Computed values

crystal; symmetry; case; method; remark; result; experiment
In₄GaSb₃As₂; R3m; -; r2SCAN; without LO-TO splitting; highest optical phonon frequency at Γ 243 cm-1; -
TlAuI₂; C2/m; -; HSE06; -; calculated minimum direct energy gap 2.917 eV; -
In₃GaSe₃S; Cm; P = 6 GPa; rVV10; without LO-TO splitting; highest optical phonon frequency at Γ 295 cm-1; -
NaRb₂TlF₆; R3̄; -; HSE06; -; calculated E_gap 5.7 eV; -
manganese telluride (MnTe); Cmc2₁; +1.6% [100] uniaxial strain; PBEsol; -; distance from tellurium to the furthest atom in its first coordination sphere 2.669 Å; -
Th2N2Se; P-3m1; +2% uniaxial strain along [1-100], other dimensions held; PBEsol; -; "energy difference ΔE with respect to the unstrained lattice 5.014 meV atom⁻¹; uniaxial stress σ (positive in tension) 4.095 GPa"; -
rhombohedral KNbO3; R3m; -1.5% uniaxial strain along [1-100]; PBEsol; -; "wavenumber of the lowest-lying optical phonon at the Brillouin zone centre (negative if imaginary) 99.81 cm-1; average electronic part of the relative permittivity 5.530; mean long-wavelength refractive index 2.352"; unstrained KNbO3 (Amm2): electronic permittivity 4.5 (single crystal, at 1060 nm, square of refractive index at 1.06 um), refractive index 2.3
Mg2HgS3; Cc; -; LAK; -; calculated E_gap 2.5 eV; -
SnGe₅C₂; R3m; under biaxial strain of -0.75% in the (0001) plane; r2SCAN; -; wavenumber of the lowest-lying optical phonon at the Brillouin zone centre (negative if imaginary) 53.49 cm-1; -
Sn2SSeTe2; C2; -; r2SCAN; -; hole conductivity effective mass (directional harmonic mean) 0.203 m_0; -
InAl₃PAs₃; Pmm2; -; DD-r²SCANH; -; calculated E_gap 2.2 eV; -
ZrNb2ReS8; P3m1; +1.6% biaxial strain in the (0001) plane; v2-sregTM; doubtful: the cells may be in different spin or electronic states, so their differences needn't come from the stated change; "spin polarisation near the Fermi level 0.99 %; max. atomic spin moment m_s 0.174 μB"; -
Mg2Rh6C; Fm-3m; -; SCAN+rVV10; -; atomic volume 13 Å³/atom; -
orthorhombic platinum monogermanide; -; under biaxial strain of -1.5% in the (100) plane; r2SCAN; without LO-TO splitting; highest optical phonon frequency at Γ 256 cm-1; -
CoPt7Ge2; Cm; -; PBEsol; -; calculated E_gap 0.0 eV; -
K₂Rb₂SeTe; R3m; -; r²SCAN+D3(BJ); doubtful; hole conductivity effective mass (directional harmonic mean) 2.675 m_0; -
HfPdNiGa; F4̄3m; -; RPA@r²SCAN; -; formation enthalpy -0.6 eV per atom; -
MoPd₃; I4/mmm; -; EAM (force field); -; "shear modulus (VRH average) 31.46 GPa; modulus of elasticity (Hill average) 88.14 GPa; second-order elastic constant C11 165.5 GPa; second-order elastic constant C12 138.1 GPa; second-order elastic constant C13 139.2 GPa; second-order elastic constant C33 167.7 GPa"; -
InGa₂; Fd3̄m; in the MgGa₂ lattice; r2SCAN; -; electronic density of states near the Fermi level (within about 0.2 eV) 0.369 states/eV per atom; -
BeCd₂Te₃; Cc; -; HSE06; -; atomic volume 30 Å³/atom; -
Ta4WRe; P4/mmm; -; HSE06; -; formation enthalpy -0.3 eV per atom; -
V₆Mo₃AlZn₂; Immm; -; PBEsol; -; calculated E_gap 0.0 eV; -
D1a MoNi₄; -; under biaxial strain of -3% in the (001) plane; HSE06; without LO-TO splitting; highest optical phonon frequency at Γ 282 cm-1; -
Na2HgS2; I4/mmm; -; PET-OMAD-S (machine-learned potential); without LO-TO splitting; highest optical phonon frequency at Γ 374 cm-1; -
Be₃HgS₃Se; R3m; -; r2SCAN; -; "mass per unit volume 4.774 g/cc; mean nearest-neighbour (NN) spacing 2.174 Å; a 3.611 Å; c-axis length 37.21 Å; ⟨d⟩ from the Hg site to its 4 NNs 2.571 Å"; -
BiAlF6; R-3; -; LDA; -; calculated minimum direct energy gap 5.467 eV; -
Sc₂GeMoO₈; I4̄; -; HSE06; -; calculated E_gap 3.8 eV; -
MgAl₂Se₄; P4̄2m; -; PBEsol; -; formation enthalpy -0.9 eV per atom; -
Y2WMo; P4mm; -; PET-OMat-S (machine-learned potential); -; "second-order elastic constant C44 22.67 GPa; isotropic Poisson ratio (VRH) 0.303; longitudinal sound velocity v_l (polycrystalline) 3.809 km s⁻¹; transverse elastic wave velocity in the polycrystal 2.024 km s⁻¹; θ_D from the mean sound velocity 236.2 K"; -
InTiZnGa; Pmmm; -; vdW-DF-cx; -; "electronic density of states near the Fermi level (within about 0.2 eV) 0.314 states/eV per atom; average Fermi velocity 6.335 10⁵ m/s"; -
Li₂CdSiSe₃Te; Cm; -; PBEsol; -; bulk modulus 35 GPa; -
silicon phosphide (SiP); P3̄m1; under biaxial strain of -1% in the (0001) plane; r²SCAN+rVV10; -; "energy difference ΔE with respect to the unstrained lattice 2.808 meV atom⁻¹; mean in-plane stress (negative in compression) -2.157 GPa"; -